Simulation summary

A (001) film of ZrIr2Si (about 10 Å thick (on the ordered crystal's own axes)) was studied in MS-PBEl, where its work function equals 4.41 eV.

Bismuth replacing selenium (Bi(Se)) (3-fold site) in ScSe5 (space group No. 63) (sublattice concentration 1/30) was studied in rVV10 (remark: doubtful), where its density of states within about 0.4 eV of the Fermi level equals 0.270 states/eV per atom.

Within r2SCAN, the (100) face of Cs2AuBr7 (space group No. 139) (8.0 Å thick) is found to have a surface energy of 0.09 J/m².

Within PBEsol, Ge substituting for Mn (site 1 of 2) in Mn4CrSe8 (space group R-3m) (1 in 8) is found to have a substitution energy of 0.48 eV.

Rb2PdBr4Cl2 (space group No. 139) was studied in r2SCAN, where its mean electron effective mass equals 0.55 electron masses.

MgSc5Ir4 (space group No. 123) was studied in r2SCAN+D3(BJ), where its density of states within about 0.2 eV of the Fermi level equals 0.312 states/eV per atom.

BaPbRu2O6 (space group No. 156) was studied in r2SCAN, where its volume equals 14.8 Å³ per atom.

The (110) face of Ti3W2Zn (space group No. 123) (9.0 Å thick) was studied in PBEsol, where its work function equals 4.73 eV.

Platinum replacing nickel (Pt(Ni)) in eta-Ti4Ni2O (sublattice concentration 1/8) was studied in BEEF-vdW (remark: doubtful: it includes the strain energy of another functional's geometry), where its substitution energy equals -1.12 eV.

Within r2SCAN+SOC, neutral germanium on the gallium site (Ge(Ga)) (site 3 of 3) in Sr2ZnGa4Ge3 (space group No. 115) (30-atom supercell, elemental reference states) (remark: doubtful: it includes the strain energy of another functional's geometry) is found to have a formation energy of 0.37 eV.

The (010) face of SrY2Te4 (space group No. 63) (14.2 Å thick) was studied in r2SCAN, where its surface energy equals 0.97 J/m².

Within HSE06, Zn2CdBeS2Te2 (space group Pm) is found to have a lattice constant a of 7.020 Å, a lattice constant b of 4.088 Å, a lattice constant c of 7.119 Å, a density of 4.926 g/cm³, a mean distance to the nearest neighbour of 2.334 Å and a mean distance from Cd to its 4 nearest neighbours of 2.606 Å.

The (001) face of In2SnO5 (space group No. 63) (5.2 Å thick) was studied in HSE12, where its theoretical smallest direct gap equals 2.706 eV.

Within PBEsol, aluminum replacing boron (Al(B)) (site 3 of 3) in Hf2B3 (space group No. 63) (sublattice concentration 1/30) is found to have a substitution energy of 2.56 eV.

Mercury replacing silver (Hg(Ag)) in Ag2SnSSe2 (space group No. 8) (sublattice concentration 1/12) was studied in r2SCAN, where its lattice constant a equals 7.353 Å, its lattice constant b equals 12.59 Å, its lattice constant c equals 6.964 Å, its mean distance from the doped site to its 4 nearest neighbours equals 2.690 Å and its change in volume per atom equals 0.953 %.

The (010) face of Mg3RhGa2 (space group No. 71) (8.8 Å thick) was studied in r2SCAN, where its mean distance to the nearest neighbour equals 2.645 Å, its distance between the film's outermost nuclei equals 6.883 Å and its shortest distance between two atoms equals 2.486 Å.